Simulation summary

- uncovered (111) face of aluminum, surface Al atom (bonded to 11 Al, and to Zn of the adsorbate; 2.3 Å below the adsorbate-free surface's top heavy atom; one of 2 alike) beside the adsorbed product of the step ZnEt* → Zn* + Et* (earlier: ZnEt2 dissociates at its bond to Et), surface coverage 0.91 nm⁻²: r2SCAN+rVV10 (remark: the product may have lower forms) shortest Al–Al bond length 2.79 Å, upper end of the Al–Al bond-length range 2.87 Å, r(Al_surf–Zn_ads) 2.67 Å